First-principles data

According to PBE+U, Tl2FeF5 (C2/c) has a mean atomic volume of 18.8 Å³ per atom.